First-principles data

We ran r2SCAN on the 3C polytype of SiC (F-43m) with manganese substituting for 3.12% of the carbon at a dopant density of 1.5×10²¹ cm⁻³ (neutral dopants repeated periodically, r2SCAN lattice constants of the undoped host, site symmetry m (Cs), SOC neglected) (remark: not checked against measurements; another form is close in energy, and other methods may prefer it; the valence band edge is ill-defined) and found that its calculated band center of the lowest spin-majority impurity band in the band gap, measured from the valence band maximum is 0.51 eV, its calculated bottom of the lowest in-gap impurity band (majority spin) above the VBM is 0.34 eV, its calculated majority-spin lowest impurity band in the gap, top above the valence band maximum is 0.66 eV, its occupancy of the lowest majority-spin impurity band in the band gap is 100 %, its percentage of the lowest majority-spin impurity band in the gap residing on Mn is 69 % and its fraction on the neighbours of Mn of the lowest majority-spin impurity band in the gap is 6 %.